First-principles data

HSE06 hybrid DFT predicts that lithium monouranate (space group Pnma) has a theoretical least direct gap of 4.04 eV, a theoretical band gap with spin-orbit coupling of 3.54 eV and a theoretical least direct gap with spin-orbit coupling of 3.54 eV.

r2SCAN meta-GGA gives YMgPdIn (space group F-43m) a reflectance (450 nm) of 40 %, a reflectance (550 nm) of 31 %, a reflectance (633 nm) of 52 % and a reflectance (650 nm) of 57 %.

r2SCAN meta-GGA gives CoRu4Ga5 (space group P4/mmm) a states at the Fermi level of 0.78 per eV per atom.

r2SCAN+SOC predicts that Y2CuScTe5 (space group Cmc21) has a r2SCAN gap with the coupling of 0.15 eV.